Simulation summary

Crystal	Symmetry	System	Method	Remark	Result
manganese segregated at the Mo(110)∥Si-terminated 3C-SiC(111) coincidence interface	-	most stable site, one solute atom per 0.84 nm², matched at 6:5 surface cells, rotated by 19.5°, SiC strained by 2.3% and 0.2%	r2SCAN	an idealized interface, with no sites tried inside the SiC	shortest Mn-Mo distance from the solute 2.46 Å; shortest Mn-C distance from the solute 2.52 Å; shortest Mn-Si distance from the solute 2.54 Å; Bader charge of the Mn solute 0.45 e; Hirshfeld magnetic moment of the Mn solute 3.44 μB; Voronoi volume of the Mn solute 16.9 Å³
amorphous Al2O3 with 7.2 F per nm²	-	reaction Al* + 3 F* + 2 HNMe2(g) → Al vacancy + AlF(NMe2)2(g) + 2 HF(g) at a top Al atom (originally bonded to 2 O and 2 F), 1.11 nm² cell	rev-vdW-DF2//r2SCAN+rVV10	r2SCAN+rVV10 missed its lab check on which materials etch; one patch of a glass that a learned potential made; the surface is metastable, as it has a lower form	overall reaction energy per atom removed 4.67 eV
α-GaN	-	N-site F (F_N), charge +2	HSE06	-	on-site force constant of F (softest direction) 3.6 eV/Å²; on-site force constant of F (intermediate direction) 3.8 eV/Å²; on-site force constant of F (stiffest direction) 3.8 eV/Å²
Si2N2O	Cmc21	H–vacancy defect pair (H_i–V_N), charge +1, spin 1/2, about C1 symmetry, nucleus: O with 2 Si at 1.60 to 1.66 Å, 1.6 Å from the atom with the most spin	HSE06	this charge is never the stable one	principal ¹⁷O hyperfine value (smallest in size) -48.4 MHz; principal ¹⁷O hyperfine value (middle in size) -49.1 MHz; principal ¹⁷O hyperfine value (largest in size) -62.8 MHz; core-polarization part of the isotropic ¹⁷O hyperfine coupling 2.57 MHz
B2 NiAl	Pm-3m	Co on Al's site	r2SCAN	not checked against measurements	relaxation volume -1.2 Å³; local moment on the solute 1.9 μB; change in the total moment from the defect 2.5 μB; slope of the formation energy with tensile biaxial strain in the (001) plane 9 meV/%; slope of the formation energy with tensile strain under uniaxial stress along [100] 3 meV/%
gas-phase reaction Ti(iBu)(OMe)3 → Ti(OMe)3 + iBu	-	-	ωB97M(2)//PBE0-D3(BJ)	-	bond dissociation enthalpy at 298 K 230.8 kJ/mol
capture of a free electron by vapor-phase C2H5F with dissociation to CH2F⁻ + CH3	-	parent molecule: fluoroethane	CCSD(T)//ωB97X-D3(BJ)	not checked against measurements	thermochemical threshold energy at 0 K 3.72 eV
P_Si defect in the topmost plane of the Si-terminated (011) surface of IrSi	-	axes b < a < c	r2SCAN+rVV10 on rescaled rev-vdW-DF2 geometries	the same calculation in rev-vdW-DF2 missed its lab check on pure metals	substitution energy (P taken from gaseous PH3 minus 3/2 H2, Si returned to solid Si) -0.24 eV; segregation energy (from the like site 4.5 Å deep, negative if this site is favored) -0.41 eV
aqueous conversion of [Fe(C5HF6O2)(H2O)4]²⁺ (octahedral, sextet, ligand bound by 2 carbonyl O) to [Fe(C5HF6O2)(H2O)5]²⁺ (octahedral, sextet, ligand bound by 1 carbonyl O)	-	balanced by liquid water; ligand, in any protonation state: hexafluoroacetylacetonate	PBE0-D3(BJ)/SMD//B3LYP-D4 with no outer waters	not checked against measurements	standard Gibbs energy change at 25 °C 25.9 kJ/mol
reaction Ni(Me-amd)2* + H* → Ni(Me-amd)* + HMe-amd* on Si-terminated NiSi2(111)	-	HMe-amd: N,N'-dimethylacetamidine, Me-amd: N,N'-dimethylacetamidinate	harmonic transition-state theory on rev-vdW-DF2	this method missed its lab check on barriers; the saddle is only one stage's, and another may be higher; DFT didn't follow the whole path	log10 of the forward rate constant in s⁻¹ (200 °C, per site at unit coverages) -0.1; log10 of the forward rate constant in s⁻¹ (300 °C, per site at unit coverages) 2.2; log10 of the forward rate constant in s⁻¹ (400 °C, per site at unit coverages) 3.8; log10 of the backward rate constant in s⁻¹ (300 °C, per site at unit coverages) -3.5
CH3NCH2* → CH3NCH* + H* on Si/Ti-terminated Ti5Si3(0001)	-	-	rev-vdW-DF2	this method missed its lab check; the program warned about an electronic state	activation barrier from the adsorbed reactant 0.39 eV; energy of the transition state relative to the gas-phase reactant -2.48 eV
RhSi	Pnma	Si-site Ge (Ge_Si)	r2SCAN	-	relaxation volume (192-site supercell) 2.5 Å³; distance from the defect atom to the nearest Rh atom 2.46 Å; Bader charge of the Ge defect atom 0.39 e
the gas-phase reaction Sb(OtBu)3 + NH3 → Sb(NH2)(OtBu)2 + tBuOH	-	-	r2SCAN-D4//PBE0-D3(BJ)	not checked against measurements	reaction enthalpy at 298 K 37.6 kJ/mol
SrGaGe	P63/mmc	r2SCAN structure	LAK + Boltzmann transport with a constant mean free path	the same calculation in r2SCAN missed its lab check; the mean Hall coefficient's sign depends on the scattering that is assumed	ordinary weak-field Hall coefficient at 295 K (negative if electron-like) (field along a) -1.35 ×10⁻¹⁰ m³/C; ordinary weak-field Hall coefficient at 295 K (negative if electron-like) (field along c) 3.26 ×10⁻¹⁰ m³/C; ordinary weak-field Hall coefficient at 295 K (negative if electron-like) (averaged over directions) 0.190 ×10⁻¹⁰ m³/C
zincblende GeSi	-	Si-site Au (Au_Si), ordered model, charge -1, no free-carrier scattering, 1e20 defects/cm³	r2SCAN + T-matrix and Boltzmann transport	this method missed its lab check on dopants that give free carriers; rough, as its electronic state depends on the k-points; the real, disordered material conducts heat much less well; sensitive to a small gap between the defect's levels	reduction of the lattice thermal conductivity at 300 K 79 %; added thermal resistivity at 300 K 30 m K/kW
aqueous [MoF(OH)(H2O)4]⁺ ion	-	octahedral, quartet	B3LYP-D4/C-PCM with no outer waters	-	highest harmonic wavenumber 3809 cm-1